DFT results

[PET-OMat, harmonic, on a structure that the potential relaxed and DFT didn't] Zr6AlGe (Cm): MLIP-predicted lowest ω_opt(Γ) (< 0 if imaginary) = 12 1/cm, highest zone-centre mode wavenumber from an ML force field neglecting LO/TO splitting = 373 1/cm, lowest cell-doubling zone-boundary phonon frequency (MLIP, imaginary modes shown as negative) = 6 1/cm, most negative phonon frequency (MLIP, 0 if no imaginary modes) = 0 1/cm, maximum phonon frequency (machine-learning potential) = 373 1/cm, average vibrational frequency calculated with a machine-learned force field = 154 1/cm
[r²SCAN+rVV10] Ta2ON2 (Cmc21): atomic volume = 11.3 Å³ per atom
[DFT-r2SCAN] Y2FeNi (I41md): net spin moment = 0.00 μB/atom
[DFT-PBEsol] LaYCo2Ni6B2 (P6/mmm): computed E_gap = 0.00 eV
[DD-RSH-CAM with spin-orbit coupling] Rb2GeF6 (rubidium hexafluorogermanate) (Immm): computed E_gap = 10.54 eV
[DFT-HSE06] NaLiRuNbO6 (Pc): computed minimum vertical gap between the valence and conduction bands = 2.06 eV
[r²SCAN+rVV10] K2Si2O5·10H2O (C2): shear elastic modulus = 20 GPa, tensile modulus = 50 GPa
[r²SCAN+rVV10] LaSc2NbS6 (P21/c): atomic volume = 21.3 Å³ per atom
[DFT-r2SCAN] Ni4AlAs3 (P-6m2): E_f = -0.33 eV/atom
[DFT-r2SCAN] K4RuO4 (I4/m): E_f = -1.30 eV/atom
[r²SCAN+rVV10] BiPtO4 (P1): E_f = -0.94 eV/atom
[PBEsol+DMFT at 600 K with a fixed double counting, paramagnetic] VMo2 (C2/m): Eg (DMFT, paramagnetic) = 0.0 eV, mass enhancement m*/m from DFT+DMFT = 1.10, Sommerfeld coefficient γ per formula unit from DMFT = 4.4 mJ/(mol K²), highest DMFT-calculated instantaneous local moment along the quantization axis = 1.83 Bohr magnetons, largest PM-state long-lived site magnetic moment along one axis calculated with DMFT = 0.10 Bohr magnetons
[r²SCAN+rVV10] Ba2ZnTeO6 (Fm-3m): net spin moment = 0.00 μB/atom
[DFT-r2SCAN] Li5Cd4Al2VS12 (P2): atomic volume = 21.8 Å³ per atom
[DFT-r2SCAN] Mg2SnF6 (P-31m): bulk modulus K = 75 GPa
[a learned potential, on a structure that the potential relaxed and DFT didn't] LiMgBP2 (P-42m): volume of the MLFF-optimized structure without DFT optimization = 18.43 Å³ per atom, energy of formation ΔEf from a machine-learned interatomic potential at the geometry optimized with that potential rather than DFT = -0.347 eV/atom, MLIP energy above competing phases (MLIP-relaxed structure, no DFT relaxation) = 397 meV per atom